In experiments on InS (orthorhombic, Pnnm), the density is 5.2 g/cm³ (298 K).
Task: estimate the HSE06 result for indium monosulfide in I4/mcm, tetragonal.
Answer: mass density 4.705 g/cm3, average nearest-neighbor distance ⟨d$_{NN}$⟩ 2.694 Å, a 7.913 Å, c 6.624 Å and mean S–neighbor distance (2 nearest neighbors) 2.487 Å

Q: What does r2SCAN+D3(BJ) give for Sc$_{2}$In$_{4}$Te$_{3}$S$_{5}$ in Pm, monoclinic?
A: The mass density is 4.682 g/cm3, the average nearest-neighbor distance ⟨d$_{NN}$⟩ is 2.571 Å, the a is 6.943 Å, the unit-cell edge length b is 4.026 Å, the c is 14.28 Å and the angle β between the conventional lattice vectors a and c is 104.0 deg.

Q: What does HSE06 give for Ga$_{4}$Si$_{2}$TeSe in I$\bar{4}$, tetragonal?
A: The mass density is 4.577 g/cm3, the average nearest-neighbor distance ⟨d$_{NN}$⟩ is 2.457 Å, the a is 5.804 Å, the c is 11.67 Å, the mean Te–neighbor distance (4 nearest neighbors) is 2.708 Å and the mean Se–neighbor distance (4 nearest neighbors) is 2.592 Å.

Q: What does PBEsol give for Ir6Fe3Ni5 in Amm2?
A: The mass density is 15.65 g/cm3, the average nearest-neighbor distance ⟨d$_{NN}$⟩ is 2.506 Å, the a is 3.756 Å, the unit-cell edge length b is 3.758 Å, the c is 24.27 Å and the mean Ni–neighbor distance (12 nearest neighbors) is 2.565 Å.

Task: estimate the r²SCAN result for FeIr$_{2}$Co$_{4}$ in Amm2, orthorhombic.
Answer: mass density 13.19 g/cm3, average nearest-neighbor distance ⟨d$_{NN}$⟩ 2.505 Å, a 3.697 Å, unit-cell edge length b 3.682 Å, c 25.01 Å and mean Ir–neighbor distance (12 nearest neighbors) 2.628 Å

Q: What does PBEsol give for Co$_{3}$Ir$_{3}$Cu$_{2}$Al$_{6}$ in Pm, monoclinic?
A: The mass density is 9.440 g/cm3, the average nearest-neighbor distance ⟨d$_{NN}$⟩ is 2.523 Å, the a is 4.643 Å, the unit-cell edge length b is 2.729 Å, the c is 14.57 Å and the angle β between the conventional lattice vectors a and c is 96.57 deg.

Task: estimate the r²SCAN result for ZrTi3Co2Ge2 in Pm.
Answer: mass density 6.668 g/cm3, average nearest-neighbor distance ⟨d$_{NN}$⟩ 2.485 Å, a 5.157 Å, unit-cell edge length b 3.706 Å, c 6.491 Å and angle β between the conventional lattice vectors a and c 91.42 deg

Q: What does r²SCAN give for Y$_{2}$Pt$_{10}$Al$_{3}$Ga in Amm2, orthorhombic?
A: The mass density is 14.93 g/cm3, the average nearest-neighbor distance ⟨d$_{NN}$⟩ is 2.658 Å, the a is 5.799 Å, the unit-cell edge length b is 5.796 Å, the c is 15.09 Å and the mean Al–neighbor distance (12 nearest neighbors) is 2.700 Å.

Q: What does r²SCAN give for Hf4Cu3AgGe8 in I-42m?
A: The mass density is 10.04 g/cm3, the average nearest-neighbor distance ⟨d$_{NN}$⟩ is 2.615 Å, the a is 5.348 Å, the c is 18.44 Å, the mean Cu–neighbor distance (8 nearest neighbors) is 2.600 Å and the mean Ag–neighbor distance (8 nearest neighbors) is 2.629 Å.

Q: What does r²SCAN give for ordered Zr$_{0.75}$Ti$_{1.25}$Si in Pm, monoclinic?
A: The mass density is 5.091 g/cm3, the average nearest-neighbor distance ⟨d$_{NN}$⟩ is 2.632 Å, the a is 6.337 Å, the unit-cell edge length b is 5.072 Å, the c is 6.346 Å and the angle β between the conventional lattice vectors a and c is 90.72 deg.

Task: estimate the r²SCAN result for Ca$_{2}$Ir$_{2}$RuAu in C2/m, monoclinic.
Answer: mass density 11.49 g/cm3, average nearest-neighbor distance ⟨d$_{NN}$⟩ 2.781 Å, mean Au–neighbor distance (12 nearest neighbors) 2.928 Å and mean Ru–neighbor distance (12 nearest neighbors) 2.925 Å

Task: estimate the r²SCAN result for Ag3CdHg2P3S12 in C2.
Answer: mass density 4.246 g/cm3, average nearest-neighbor distance ⟨d$_{NN}$⟩ 2.191 Å, a 18.89 Å, unit-cell edge length b 9.602 Å, c 5.976 Å and angle β between the conventional lattice vectors a and c 108.4 deg

Q: What does PBEsol give for ordered Sr$_{0.25}$Ca$_{0.75}$Se in Pm$\bar{3}$m, cubic?
A: The mass density is 4.089 g/cm3, the average nearest-neighbor distance ⟨d$_{NN}$⟩ is 2.984 Å, the a is 5.969 Å, the mean Sr–neighbor distance (6 nearest neighbors) is 2.984 Å and the mean Ca–neighbor distance (6 nearest neighbors) is 2.984 Å.

Q: What does r²SCAN give for Ni3PdPt4Sn4 in Cm?
A: The mass density is 12.93 g/cm3, the average nearest-neighbor distance ⟨d$_{NN}$⟩ is 2.589 Å, the a is 8.060 Å, the unit-cell edge length b is 7.746 Å, the c is 7.045 Å and the angle β between the conventional lattice vectors a and c is 116.1 deg.

Task: estimate the r2SCAN+rVV10 result for Sn$_{5}$PbO$_{8}$ in P$\bar{1}$, triclinic.
Answer: mass density 6.588 g/cm3, average nearest-neighbor distance ⟨d$_{NN}$⟩ 2.077 Å, a 4.901 Å, unit-cell edge length b 5.864 Å, c 8.173 Å and mean Sn–neighbor distance (3 nearest neighbors) 2.090 Å

Q: What does r²SCAN give for Ba3In2Sb4 in C2/m?
A: The mass density is 5.600 g/cm3, the average nearest-neighbor distance ⟨d$_{NN}$⟩ is 3.114 Å, the a is 17.80 Å, the unit-cell edge length b is 4.775 Å, the c is 8.324 Å and the angle β between the conventional lattice vectors a and c is 108.8 deg.

Q: What does PBEsol give for ordered Sn$_{0.5}$Ge$_{0.5}$Se$_{2}$ in P1, triclinic?
A: The mass density is 4.462 g/cm3, the average nearest-neighbor distance ⟨d$_{NN}$⟩ is 2.424 Å, the a is 7.200 Å, the unit-cell edge length b is 7.334 Å, the c is 12.44 Å and the mean Ge–neighbor distance (4 nearest neighbors) is 2.381 Å.

Q: What does HSE06 give for Sr$_{3}$CaSn$_{2}$O$_{8}$ in Amm2, orthorhombic?
A: The mass density is 5.440 g/cm3, the average nearest-neighbor distance ⟨d$_{NN}$⟩ is 2.124 Å, the a is 5.723 Å, the unit-cell edge length b is 5.723 Å, the c is 12.46 Å and the mean nearest-neighbour distance of Sr is 2.363 Å.

Q: What does PBEsol give for YSc$_{3}$Al$_{2}$N$_{6}$ in Pm, monoclinic?
A: The mass density is 4.411 g/cm3, the average nearest-neighbor distance ⟨d$_{NN}$⟩ is 2.040 Å, the a is 5.494 Å, the unit-cell edge length b is 3.148 Å, the c is 7.878 Å and the angle β between the conventional lattice vectors a and c is 91.64 deg.

Q: What does r²SCAN give for Y$_{2}$Ni$_{6}$AlTl$_{3}$ in C2/m, monoclinic?
A: The mass density is 9.497 g/cm3, the average nearest-neighbor distance ⟨d$_{NN}$⟩ is 2.541 Å, the a is 10.19 Å, the unit-cell edge length b is 8.362 Å, the c is 5.635 Å and the angle β between the conventional lattice vectors a and c is 121.6 deg.

Q: What does r²SCAN give for WRu$_{3}$SiGe in I4/mmm, tetragonal?
A: The mass density is 12.02 g/cm3, the average nearest-neighbor distance ⟨d$_{NN}$⟩ is 2.554 Å, the a is 4.104 Å, the c is 19.29 Å, the mean Si–neighbor distance (8 nearest neighbors) is 2.533 Å and the mean Ge–neighbor distance (8 nearest neighbors) is 2.533 Å.

Task: estimate the HSE06+D3 result for Bi4Sb2Se4S2Te3 in P-1.
Answer: mass density 6.845 g/cm3, average nearest-neighbor distance ⟨d$_{NN}$⟩ 2.782 Å, a 7.179 Å, unit-cell edge length b 7.185 Å, c 10.25 Å and mean Bi–neighbor distance (6 nearest neighbors) 3.017 Å

Q: What does r²SCAN give for MnFe$_{4}$Co$_{6}$Ge in Imm2, orthorhombic?
A: The mass density is 8.433 g/cm3, the average nearest-neighbor distance ⟨d$_{NN}$⟩ is 2.450 Å, the a is 4.027 Å, the unit-cell edge length b is 5.697 Å, the c is 12.09 Å and the mean Mn–neighbor distance (8 nearest neighbors) is 2.480 Å.

Q: What does HSE06 give for Ti$_{3}$SnO$_{8}$ in Immm, orthorhombic?
A: The mass density is 5.020 g/cm3, the average nearest-neighbor distance ⟨d$_{NN}$⟩ is 1.955 Å, the a is 6.020 Å, the unit-cell edge length b is 6.546 Å, the c is 6.552 Å and the mean Sn–neighbor distance (6 nearest neighbors) is 2.044 Å.

Q: What does HSE06 give for CsI$_{2}$ in C2/m, monoclinic?
A: The mass density is 3.588 g/cm3, the average nearest-neighbor distance ⟨d$_{NN}$⟩ is 3.326 Å, the a is 10.10 Å, the unit-cell edge length b is 7.263 Å, the c is 9.766 Å and the angle β between the conventional lattice vectors a and c is 91.84 deg.

Task: estimate the r²SCAN result for Mg$_{2}$Hf$_{2}$ZnCd$_{3}$ in Fmmm, orthorhombic.
Answer: mass density 8.446 g/cm3, average nearest-neighbor distance ⟨d$_{NN}$⟩ 2.948 Å, a 7.320 Å, unit-cell edge length b 9.246 Å, c 9.390 Å and mean Zn–neighbor distance (14 nearest neighbors) 3.157 Å

Task: estimate the PBEsol result for Co$_{4}$Ni$_{4}$CuRu$_{5}$ in Pm, monoclinic.
Answer: mass density 10.53 g/cm3, average nearest-neighbor distance ⟨d$_{NN}$⟩ 2.484 Å, a 4.435 Å, unit-cell edge length b 2.573 Å, c 14.44 Å and angle β between the conventional lattice vectors a and c 95.92 deg

Task: estimate the r²SCAN result for InGa$_{4}$P$_{2}$N$_{2}$Sb in Cm, monoclinic.
Answer: mass density 5.404 g/cm3, average nearest-neighbor distance ⟨d$_{NN}$⟩ 2.135 Å, a 12.49 Å, unit-cell edge length b 3.720 Å, c 9.247 Å and angle β between the conventional lattice vectors a and c 120.0 deg

Q: What does r²SCAN give for Ta$_{2}$Nb$_{2}$Ir$_{5}$ in Immm, orthorhombic?
A: The mass density is 17.59 g/cm3, the average nearest-neighbor distance ⟨d$_{NN}$⟩ is 2.691 Å, the mean Ta–neighbor distance (12 nearest neighbors) is 2.863 Å and the mean Nb–neighbor distance (12 nearest neighbors) is 2.872 Å.

Q: What does r²SCAN give for ordered Ir$_{3}$Sn$_{0.5}$Ge$_{0.5}$ in I$\bar{4}$2m, tetragonal?
A: The mass density is 18.55 g/cm3, the average nearest-neighbor distance ⟨d$_{NN}$⟩ is 2.551 Å, the mean Ge–neighbor distance (8 nearest neighbors) is 2.582 Å and the mean Sn–neighbor distance (8 nearest neighbors) is 2.651 Å.

Task: estimate the HSE06 result for CsRbSr$_{2}$Cl$_{6}$ in Cmmm, orthorhombic.
Answer: mass density 2.851 g/cm3, average nearest-neighbor distance ⟨d$_{NN}$⟩ 2.999 Å, a 11.08 Å, unit-cell edge length b 11.09 Å, c 5.747 Å and mean Cs–neighbor distance (8 nearest neighbors) 3.721 Å

Q: What does HSE06 give for Rb$_{2}$InBiBr$_{5}$Cl in P1, triclinic?
A: The mass density is 3.817 g/cm3, the average nearest-neighbor distance ⟨d$_{NN}$⟩ is 2.978 Å, the a is 8.330 Å, the unit-cell edge length b is 8.349 Å, the c is 8.205 Å and the mean nearest-neighbour distance of Cl is 2.720 Å.